Calculated properties

## unsupported 2-cation-layer (001) slab cleaved from ferroelectric o-HfO<sub>2</sub> (Pca21), polar direction c, per 26 Å² cell the positive surface gains 1 F⁻ and the negative has 1 O exchanged for 1 F, face signs follow the as-cut polarization
r2SCAN+rVV10 results
remark: not checked against measurements; the film left that phase as it relaxed, and what it became depends on the search
⟨d<sub>M</sub>–F⟩ for μ_2-F at the negative polar surface: 2.12 angstrom
mean Bader charge on F atoms coordinated to 2 cations on the negatively poled surface: -0.74 e
⟨d<sub>M</sub>–O⟩ for μ_2-O at the negative polar surface: 1.96 angstrom
mean Bader charge on O atoms coordinated to 2 cations on the negatively poled surface: -1.20 e
⟨d<sub>M</sub>–O⟩ for μ_3-O at the negative polar surface: 2.10 angstrom
mean Bader charge on O atoms coordinated to 3 cations on the negatively poled surface: -1.30 e

## unsupported 3-cation-layer (001) slab cleaved from ferroelectric o-ZrO<sub>2</sub> (Pca21), P along c, 1 F⁻ adsorbed on the P+ surface and 1 F substituting for O on the P− surface per 27 Å²
r2SCAN+rVV10 results
remark: not checked against measurements
average M–F_2c bond length on the positive polar face: 2.24 angstrom
avg. Bader charge of F (CN = 2, +P surface): -0.79 e
average M–O_2c bond length on the positive polar face: 2.02 angstrom
avg. Bader charge of O (CN = 2, +P surface): -1.29 e
average M–O_3c bond length on the positive polar face: 2.14 angstrom
avg. Bader charge of O (CN = 3, +P surface): -1.26 e

## unsupported 12-cation-layer (101) slab cleaved from ferroelectric o-Hf<sub>0.5</sub>Zr<sub>0.5</sub>O<sub>2</sub> (Pca21), P ∥ c, alt. Hf/Zr planes, F⁻ ads. on (+) face, O swapped for F on (−) face, 1 each per 37 Å²
r2SCAN+rVV10 results
remark: not checked against measurements
average M–F_2c bond length on the positive polar face: 2.25 angstrom
avg. Bader charge of F (CN = 2, +P surface): -0.77 e
average M–O_2c bond length on the positive polar face: 2.02 angstrom
avg. Bader charge of O (CN = 2, +P surface): -1.26 e
average M–O_3c bond length on the positive polar face: 2.16 angstrom
avg. Bader charge of O (CN = 3, +P surface): -1.32 e

## free-standing wurtzite (P6_3mc) ZnO(10-10) slab with 6 cation layers, 2×1 cell, with 2 × (O replaced by 2 F) on each face per 34 Å² cell
r2SCAN+rVV10 results
remark: not checked against measurements
⟨M–F⟩ bond length of 2-coordinated surface F atoms: 1.94 angstrom
average net atomic charge (Bader) of surface fluorine with 2 cation neighbors: -0.73 e
⟨M–F⟩ bond length of 3-coordinated surface F atoms: 2.06 angstrom
average net atomic charge (Bader) of surface fluorine with 3 cation neighbors: -0.78 e
⟨M–O⟩ bond length of 3-coordinated surface O atoms: 1.87 angstrom
average net atomic charge (Bader) of surface oxygen with 3 cation neighbors: -1.22 e

## a free-standing (11-20) film of 6 cation layers cut from α (corundum, R-3c) Al2O3, indexed on a 4.8 × 4.8 × 13.0 Å cell, with 1 × (O replaced by 2 F) on each face per 36 Å² cell
r2SCAN+rVV10 results
remark: not checked against measurements
⟨M–F⟩ bond length of 2-coordinated surface F atoms: 1.83 angstrom
average net atomic charge (Bader) of surface fluorine with 2 cation neighbors: -0.88 e
⟨M–O⟩ bond length of 3-coordinated surface O atoms: 1.84 angstrom
average net atomic charge (Bader) of surface oxygen with 3 cation neighbors: -1.64 e
⟨M–O⟩ bond length of 4-coordinated surface O atoms: 1.93 angstrom
average net atomic charge (Bader) of surface oxygen with 4 cation neighbors: -1.67 e

## a free-standing (001) film of 6 cation layers cut from β (C2/m) Ga2O3, indexed on a 12.2 × 3.0 × 5.8 Å cell, 2×1 cell, with 1 × (O replaced by 2 F) on each face per 37 Å² cell
r2SCAN+rVV10 results
remark: not checked against measurements
⟨M–F⟩ bond length of 2-coordinated surface F atoms: 1.95 angstrom
average net atomic charge (Bader) of surface fluorine with 2 cation neighbors: -0.75 e
⟨M–O⟩ bond length of 2-coordinated surface O atoms: 1.84 angstrom
average net atomic charge (Bader) of surface oxygen with 2 cation neighbors: -1.15 e
⟨M–O⟩ bond length of 3-coordinated surface O atoms: 1.91 angstrom
average net atomic charge (Bader) of surface oxygen with 3 cation neighbors: -1.28 e